Calculated properties

Within r2SCAN+U shifted to the HSE06 gap, CdCr2SnO6 (cadmium chromium tin oxide) (space group #146) is found to have an onset of direct absorption at 1 per μm of 4.09 eV, a theoretical onset above band gap of 0.49 eV, an onset of direct absorption at 10 per μm of 4.54 eV, a direct absorption at 589 nm of 0.00 per μm and an efficiency of an ideal solar cell 0.5 μm thick by direct absorption of 0.0 %.
Within r2SCAN+rVV10 shifted to the HSE06 gap, CsRb2ZnCl5 (cesium rubidium zinc chloride) (space group #140) is found to have an onset of direct absorption at 1 per μm of 5.88 eV, a theoretical onset above band gap of 0.14 eV, an onset of direct absorption at 10 per μm of 6.96 eV, a direct absorption at 589 nm of 0.00 per μm and an efficiency of an ideal solar cell 0.5 μm thick by direct absorption of 0.0 %.
Within r2SCAN+U shifted to the HSE06 gap, CsBe2TiF8 (cesium beryllium titanium fluoride) (space group #2) is found to have an onset of direct absorption at 1 per μm of 6.92 eV, a theoretical onset above band gap of 3.48 eV, an onset of direct absorption at 10 per μm of 8.12 eV, a direct absorption at 589 nm of 0.00 per μm and an efficiency of an ideal solar cell 0.5 μm thick by direct absorption of 0.0 %.
FeIn2Cl8 (iron indium chloride) (space group #12) was studied in r2SCAN+U+rVV10 shifted to the HSE06 gap, where its onset of direct absorption at 1 per μm equals 4.13 eV, its theoretical onset above band gap equals 0.72 eV, its onset of direct absorption at 10 per μm equals 4.35 eV, its direct absorption at 589 nm equals 0.00 per μm and its efficiency of an ideal solar cell 0.5 μm thick by direct absorption equals 0.1 %.